Computed values

Task: estimate the GGA-PBEsol result for ZrGeO4 [C2/m] (on the lattice of ZrTiO4).
Answer: theoretical VBM–CBM gap 2.6 eV

Task: estimate the GGA-PBEsol result for ordered In0.75Ga0.25Sb0.5P0.5 [Cmm2, no. 35] (at a pressure of 3 GPa).
Answer: lattice parameter a 8.413 Å, b-axis lattice constant 8.509 Å, lattice parameter c 6.015 Å, density 5.550 g/cc, mean nearest-neighbor separation 2.499 Å and shortest Ga–X distance (X in the first shell) 2.389 Å

Q: What does GGA-PBEsol give for TaSi4C5 [P3m1, no. 156] ((0001)-plane biaxial strain: +0.75%)?
A: The V/N is 11 Å3/atom.

Q: What does GGA-PBE give for V2Co3Cu3 [C2/m, no. 12] (uniaxial strain ∥ [001]: -3%)?
A: The near-Fermi-level density of states (DOS, window half-width ≈ 0.2 eV) is 0.662 states/eV per atom, the energy relative to the unstrained structure is 4.234 meV atom⁻¹ and the uniaxial stress σ (positive in tension) is -3.848 GPa.

As measured, HfSiO4 (amorphous) has a static permittivity of 11.
Task: estimate the GGA-PBEsol result for HfSiO4 [P2, no. 3].
Answer: total (electronic + ionic) dielectric constant 6

Q: What does GGA-PBE give for ordered BaZr0.5Ti0.5O3 [P4/mmm, no. 123] (uniaxial strain ∥ [110]: +1%)?
A: The V/N is 14 Å3/atom.

Task: estimate the RPBE result for MnTe [P63/mmc] (remark: doubtful).
Answer: near-Fermi-level density of states (DOS, window half-width ≈ 0.2 eV) 0.200 states/eV per atom

Task: estimate the GGA-PBEsol result for Ca3In [Fm-3m, no. 225].
Answer: near-Fermi-level density of states (DOS, window half-width ≈ 0.2 eV) 0.701 states/eV per atom and average band velocity magnitude at E_F 3.991 10⁵ m/s

Task: estimate the GGA-PBE result for La2FeGaO6 [R-3, no. 148] (remark: not the ground state).
Answer: density 6.727 g/cc, mean nearest-neighbor separation 2.087 Å, lattice parameter a 5.625 Å, lattice parameter c 13.50 Å and average nearest-neighbor distance at the 6-coordinate Ga site 2.005 Å

Task: estimate the PET-OMAD-S (machine-learned potential) result for ordered Mg0.5Zn0.5O [R3m, no. 160].
Answer: elastic modulus C44 35.97 GPa

Experiment gives TaC (fcc, Fm-3m) at ambient pressure a density of 14.5 g/cm³. Experiment gives TaC (rock-salt (B1), Fm-3m) at ambient pressure a = 4.455 Å (most probable value of several determinations).
Q: What does GGA-PBEsol give for rock-salt TaC [Fm-3m, no. 225] (at a pressure of 3 GPa)?
A: The lattice parameter a is 4.431 Å, the density is 14.73 g/cc, the mean nearest-neighbor separation is 2.215 Å and the minimum Ta–neighbor distance d_min is 2.215 Å.

Q: What does r²SCAN give for GaB3N2Sb2 [Pmm2, no. 25]?
A: The near-Fermi-level density of states (DOS, window half-width ≈ 0.2 eV) is 0.094 states/eV per atom.

Task: estimate the GGA-PBE result for MoFe2Al [I4/mmm].
Answer: lattice parameter a 4.193 Å, lattice parameter c 5.754 Å, density 7.700 g/cc, mean nearest-neighbor separation 2.543 Å, shortest Mo–X distance (X in the first shell) 2.543 Å and longest Mo bond length in the first coordination shell 2.543 Å

Q: What does MACE-MPA-0 (machine-learned potential) give for Ta2AuPd [Pmmm, no. 47]?
A: The VRH shear modulus G is 68.36 GPa, the VRH-averaged elastic modulus E is 185.4 GPa, the Voigt-Reuss-Hill Poisson ratio ν_VRH is 0.356, the longitudinal sound velocity v_l (polycrystalline) is 4.329 km/s, the isotropic aggregate V_S is 2.044 km/s and the Debye temperature derived from elastic moduli is 267.0 K.

Task: estimate the GGA-PBEsol result for GeSi5 [Imm2, no. 44] (remark: without LO-TO splitting).
Answer: highest optical phonon frequency at Γ 499 cm^-1

Q: What does revPBE give for CoZnO2 [Cm, no. 8] (remark: doubtful: it includes the strain energy of another functional's geometry)?
A: The ΔH_f is -0.9 eV atom⁻¹.